DFT results

PET-MAD-S 1.6 (machine-learned potential) run on CaBa8(100) slab (I4/mmm), 12.8 Å thick finished: surface energy γ = 0.35 J m-2
PET-OMat-S (machine-learned potential) run on In5P2AsSb2(100) slab (Imm2), 4.4 Å thick finished: surface energy γ = 0.34 J m-2